Computed values

Q: What does DFT-PBEsol give for AlAs?
A: The Voigt–Reuss–Hill shear modulus is 39.32 GPa, the Hill Young's modulus E_H is 99.87 GPa, the C11 is 107.9 GPa, the C12 is 54.60 GPa, the C44 is 51.01 GPa and the Hill-averaged Poisson ratio is 0.270.
Experiment gives it a shear modulus of 44 GPa, a Young's modulus of 116 GPa, a C11 of 119.3 GPa (zinc blende, 300 K), a C12 of 57.5 GPa (zincblende), a C44 of 59.5 GPa (zinc blende, 300 K) and a Poisson's ratio of 0.26 (zincblende).

Q: What does MACE-MPA-0 (machine-learned potential) give for Cd6S4TeSe [C222, No. 21]?
A: The Voigt–Reuss–Hill shear modulus is 13.99 GPa, the Hill Young's modulus E_H is 38.02 GPa, the maximum zone-centre vibrational frequency of the computational cell is 256.8 1/cm, the ΔE_mix vs. I-4m2 Cd3S2Se and I-4m2 Cd3S2Te is 4.442 meV atom⁻¹, the Hill-averaged Poisson ratio is 0.359 and the polycrystalline P-wave velocity is 3.604 km s⁻¹.

Q: What does MACE-MPA-0 (machine-learned potential) give for TiMoN [I-4m2, No. 119]?
A: The Voigt–Reuss–Hill shear modulus is 82.47 GPa, the Hill Young's modulus E_H is 217.6 GPa, the C11 is 439.4 GPa, the C12 is 173.5 GPa, the C13 is 163.4 GPa and the C33 is 173.7 GPa.

Task: estimate the DFT-PBE result for La2NiSnO6 [P21/c, No. 14].
Answer: Voigt–Reuss–Hill shear modulus 56.42 GPa, Hill Young's modulus E_H 149.2 GPa, maximum spin magnetic moment on a single atom 1.553 Bohr magnetons, Hill-averaged Poisson ratio 0.322, polycrystalline P-wave velocity 5.582 km s⁻¹ and shear sound speed (polycrystalline) 2.860 km s⁻¹